DFT results

Calculations on spinel magnesium chromite with r²SCAN yield a magnetization M of 0.0 μB per atom.